First-principles data

With PET-OMAD-S+D3(BJ) (machine-learned potential), we obtain for NaYSSe [R3m] an elastic stiffness constant C44 of 29.20 GPa, a ν_H of 0.244, a polycrystalline longitudinal sound velocity of 4.667 km s⁻¹, a transverse elastic wave velocity in the polycrystal of 2.714 km s⁻¹ and a θ_D from the mean sound velocity of 318.2 K.